Calculated properties

Within PBEsol, SnSi4C3Ge2 (P3m1, no. 156) (pressurized to 10 GPa) is found to have a relative volume change of -7.210 %.